Calculated properties

Nb<sub>5</sub>W<sub>2</sub> [I4/mmm] by r2SCAN -> reflectance at 450 nm 57 %, reflectance at 550 nm 58 %, reflectance at 633 nm 60 %, reflectance at 650 nm 60 %
BaPdAu<sub>2</sub> [R-3m] by r2SCAN -> reflectance at 450 nm 44 %, reflectance at 550 nm 45 %, reflectance at 633 nm 48 %, reflectance at 650 nm 47 %
Zr3TiO [Pm-3m] by r2SCAN -> reflectance at 450 nm 60 %, reflectance at 550 nm 62 %, reflectance at 633 nm 60 %, reflectance at 650 nm 60 %
MnRh<sub>4</sub>In<sub>3</sub> [P4/mmm] by r2SCAN -> reflectance at 450 nm 47 %, reflectance at 550 nm 51 %, reflectance at 633 nm 53 %, reflectance at 650 nm 53 %
Mg<sub>3</sub>Ag<sub>4</sub>Zn [I4/mmm] by r2SCAN -> reflectance at 450 nm 76 %, reflectance at 550 nm 60 %, reflectance at 633 nm 59 %, reflectance at 650 nm 62 %
YGa [Cmcm] by r2SCAN -> reflectance at 450 nm 39 %, reflectance at 550 nm 44 %, reflectance at 633 nm 47 %, reflectance at 650 nm 48 %
Pt<sub>2</sub>AuBi<sub>8</sub> [C2/m] by r2SCAN+rVV10 -> reflectance at 450 nm 66 %, reflectance at 550 nm 71 %, reflectance at 633 nm 72 %, reflectance at 650 nm 73 %
Fe<sub>3</sub>GaGe<sub>2</sub> [P6/mmm] by r2SCAN -> reflectance at 450 nm 49 %, reflectance at 550 nm 53 %, reflectance at 633 nm 53 %, reflectance at 650 nm 52 %
La<sub>2</sub>Pt<sub>3</sub>Au<sub>4</sub> [Fmmm] by r2SCAN -> reflectance at 450 nm 51 %, reflectance at 550 nm 56 %, reflectance at 633 nm 60 %, reflectance at 650 nm 60 %
BaMnRuAs<sub>2</sub> [I-4m2] by r2SCAN -> reflectance at 450 nm 39 %, reflectance at 550 nm 39 %, reflectance at 633 nm 42 %, reflectance at 650 nm 43 %
CaPt [P6<sub>3</sub>/mmc] by r2SCAN -> reflectance at 450 nm 36 %, reflectance at 550 nm 30 %, reflectance at 633 nm 40 %, reflectance at 650 nm 42 %
Ca<sub>2</sub>RuZn<sub>3</sub> [R-3m] by r2SCAN -> reflectance at 450 nm 61 %, reflectance at 550 nm 58 %, reflectance at 633 nm 57 %, reflectance at 650 nm 57 %
ZrPt<sub>2</sub>Zn<sub>2</sub> [I4/mmm] by r2SCAN -> reflectance at 450 nm 46 %, reflectance at 550 nm 52 %, reflectance at 633 nm 52 %, reflectance at 650 nm 52 %
SrPdAgZn [R3m] by r2SCAN -> reflectance at 450 nm 48 %, reflectance at 550 nm 60 %, reflectance at 633 nm 67 %, reflectance at 650 nm 68 %
Ca<sub>5</sub>Zn<sub>3</sub> [P4/mmm] by r2SCAN -> reflectance at 450 nm 48 %, reflectance at 550 nm 66 %, reflectance at 633 nm 78 %, reflectance at 650 nm 79 %
V<sub>12</sub>IrGe<sub>3</sub> [Pmmm] by r2SCAN -> reflectance at 450 nm 59 %, reflectance at 550 nm 63 %, reflectance at 633 nm 63 %, reflectance at 650 nm 64 %
LaNiPdGa<sub>2</sub> [P4/nmm] by r2SCAN -> reflectance at 450 nm 49 %, reflectance at 550 nm 57 %, reflectance at 633 nm 61 %, reflectance at 650 nm 62 %
CdZnAsBr [R3m] by r2SCAN+rVV10 -> reflectance at 450 nm 26 %, reflectance at 550 nm 26 %, reflectance at 633 nm 27 %, reflectance at 650 nm 26 %
Sc<sub>4</sub>RhZn<sub>3</sub> [Pmmm] by r2SCAN -> reflectance at 450 nm 43 %, reflectance at 550 nm 45 %, reflectance at 633 nm 50 %, reflectance at 650 nm 51 %
ScAg<sub>7</sub>Zn<sub>5</sub> [Imm2] by r2SCAN -> reflectance at 450 nm 57 %, reflectance at 550 nm 69 %, reflectance at 633 nm 75 %, reflectance at 650 nm 76 %
Ba2Ag2Sn [C2/c] by r2SCAN -> reflectance at 450 nm 44 %, reflectance at 550 nm 52 %, reflectance at 633 nm 55 %, reflectance at 650 nm 55 %
LaRhCuZn [R3m] by r2SCAN -> reflectance at 450 nm 55 %, reflectance at 550 nm 56 %, reflectance at 633 nm 58 %, reflectance at 650 nm 57 %
Ti<sub>10</sub>Ge<sub>6</sub>C [P-31m] by r2SCAN -> reflectance at 450 nm 46 %, reflectance at 550 nm 48 %, reflectance at 633 nm 49 %, reflectance at 650 nm 49 %
Sc<sub>3</sub>Ir<sub>4</sub>Ga [Pmmm] by r2SCAN -> reflectance at 450 nm 42 %, reflectance at 550 nm 46 %, reflectance at 633 nm 52 %, reflectance at 650 nm 54 %